Simulation summary

Formula; Space group; Case; Functional; Remark; Result
AgBa2ReO6; Fm-3m; -; PBEsol; doubtful; "direction-averaged optical dielectric constant 6.318; n_avg (long-wavelength limit, mean over directions) 2.514"
BaSrMgMoO6; F-43m; -; AM05; -; "direction-averaged optical dielectric constant 4.865; n_avg (long-wavelength limit, mean over directions) 2.206; linear birefringence (e-ray index minus o-ray index) 0.000"
Cs4KCuO2Te; P4/mmm; -; LDA; doubtful; "direction-averaged optical dielectric constant 3.813; n_avg (long-wavelength limit, mean over directions) 1.953"
KZn2AlS4; I-42m; -; r2SCAN; -; "direction-averaged optical dielectric constant 4.848; n_avg (long-wavelength limit, mean over directions) 2.202; linear birefringence (e-ray index minus o-ray index) -0.159"
In2AlGaSe6; P1; at a pressure of 8 GPa; PBEsol; doubtful; "direction-averaged optical dielectric constant 9.854; n_avg (long-wavelength limit, mean over directions) 3.139"
Li3BrICl; Cc; -; r2SCAN; -; "direction-averaged optical dielectric constant 2.758; n_avg (long-wavelength limit, mean over directions) 1.661"
KNaTeBr6; P312; -; PBEsol; -; "direction-averaged optical dielectric constant 3.539; n_avg (long-wavelength limit, mean over directions) 1.881; linear birefringence (e-ray index minus o-ray index) -0.067"
CsAg2TlCl4; P2/m; -; AK13; -; "direction-averaged optical dielectric constant 3.170; n_avg (long-wavelength limit, mean over directions) 1.780"
LaBiO2Te; I4mm; -; PBEsol; doubtful: two programs disagree under PBEsol; "direction-averaged optical dielectric constant 10.82; n_avg (long-wavelength limit, mean over directions) 3.290"
CsPbBiI6; P312; -; PBEsol; -; "direction-averaged optical dielectric constant 4.369; n_avg (long-wavelength limit, mean over directions) 2.090; linear birefringence (e-ray index minus o-ray index) -0.291"
Cs3Ag2Cl2Br3; I4/mmm; under uniaxial strain of -1% in the [110] direction; PBEsol; -; "direction-averaged optical dielectric constant 3.243; n_avg (long-wavelength limit, mean over directions) 1.801"
HfTi2SnC4; P3m1; -; EV93; doubtful; "direction-averaged optical dielectric constant 14.67; n_avg (long-wavelength limit, mean over directions) 3.830"
CsLi2Sb; R-3m; -; PBEsol; doubtful; "direction-averaged optical dielectric constant 6.741; n_avg (long-wavelength limit, mean over directions) 2.596"
NaLiZrF6; P312; -; r2SCAN; -; "direction-averaged optical dielectric constant 2.143; n_avg (long-wavelength limit, mean over directions) 1.464; linear birefringence (e-ray index minus o-ray index) 0.009"
Be2CdZn3Te6; P3m1; -; r2SCAN+D3(BJ)-ATM; -; "direction-averaged optical dielectric constant 7.476; n_avg (long-wavelength limit, mean over directions) 2.734"
BaSrZnTeO6; F-43m; -; LDA+U; doubtful; "direction-averaged optical dielectric constant 4.442; n_avg (long-wavelength limit, mean over directions) 2.108"
MgCdSeS; Cc; -; r2SCAN; -; "direction-averaged optical dielectric constant 4.836; n_avg (long-wavelength limit, mean over directions) 2.199"
Cs2CaBrClI2; Immm; -; r2SCAN; -; "direction-averaged optical dielectric constant 2.859; n_avg (long-wavelength limit, mean over directions) 1.691"
FrInO2; I-42d; +2% uniaxial strain along [100], other dimensions held; r2SCAN+D3(BJ)-ATM; -; "direction-averaged optical dielectric constant 3.717; n_avg (long-wavelength limit, mean over directions) 1.928"
CuGaSiSe4; I-4; -; r2SCAN+D3(BJ); -; "direction-averaged optical dielectric constant 7.473; n_avg (long-wavelength limit, mean over directions) 2.734"
RbCsZn2P2; P-3m1; -; PBEsol; doubtful; "direction-averaged optical dielectric constant 8.343; n_avg (long-wavelength limit, mean over directions) 2.888"
RbScC2S4O2; P-1; -; PBEsol; -; "direction-averaged optical dielectric constant 4.993; n_avg (long-wavelength limit, mean over directions) 2.234"
Al6P2As3Sb; Pmm2; -; PBEsol; doubtful; "direction-averaged optical dielectric constant 9.638; average lattice thermal conductivity at 300 K 24.71 W/(m K); average κL at 300 K (isotopically pure) 24.87 W/(m K); n_avg (long-wavelength limit, mean over directions) 3.104"
Ca2Al4SeS7; Pm; -; PBEsol; -; "direction-averaged optical dielectric constant 5.349; n_avg (long-wavelength limit, mean over directions) 2.313"